Simulation summary

Crystal & Symmetry & System & Functional & Remark & Result \\
\hline
hexagonal La(CO₃)F & P-62m & O vacancy defect, 3g (0.42, 0, 0.5) & r2SCAN with HSE06 band edges & The perfect crystal gains by a distortion that a defect or a carrier set off in another calculation, so it is probably unstable at 0 K, and these numbers are for the undistorted form & unpaired electron number in the q = +2 state 0.00; unpaired electron number in the q = +1 state 1; unpaired electron number in the q = 0 state 0.00; unpaired electron number in the q = -1 state 1; unpaired electron number in the q = -2 state 0.00 \\
layered perovskite BaLa₂In₂O₇ & - & Sn substitutional on In & r2SCAN with HSE06 band edges & further charges may be stable & unpaired electron number in the q = +1 state 0.00; unpaired electron number in the q = 0 state 1 \\